Formula; Case; Theory; Remark; Result
GaN; Ga-site Cd, most stable configuration of each charge state; HSE06; not checked against measurements; "lowest principal value of the elastic dipole (positive if it expands the crystal) (charge 0) 7.7 eV; middle principal value of the elastic dipole (positive if it expands the crystal) (charge 0) 12.2 eV; highest principal value of the elastic dipole (positive if it expands the crystal) (charge 0) 12.4 eV"
Si; N–vacancy pair (V_Si–N_Si), in the energetically most favorable arrangement on its migration route; r2SCAN; this method missed its lab check; "lowest principal value of the elastic dipole (positive if it expands the crystal) (charge -1, Fermi level at the valence band top) -26.0 eV; middle principal value of the elastic dipole (positive if it expands the crystal) (charge -1, Fermi level at the valence band top) -26.0 eV; highest principal value of the elastic dipole (positive if it expands the crystal) (charge -1, Fermi level at the valence band top) -5.9 eV"
α-quartz SiO2; Si-site Ag, most stable configuration of each charge state; r2SCAN; "the supercell may bias an open shell's anisotropy; not checked against measurements"; "lowest principal value of the elastic dipole (positive if it expands the crystal) (charge -2, Fermi level at the valence band top) 0.8 eV; middle principal value of the elastic dipole (positive if it expands the crystal) (charge -2, Fermi level at the valence band top) 3.6 eV; highest principal value of the elastic dipole (positive if it expands the crystal) (charge -2, Fermi level at the valence band top) 9.0 eV"
WC-type TaN; N-site Si; PBEsol; not checked against measurements; "lowest principal value of the elastic dipole (positive if it expands the crystal) 25.7 eV; middle principal value of the elastic dipole (positive if it expands the crystal) 25.7 eV; highest principal value of the elastic dipole (positive if it expands the crystal) 28.4 eV"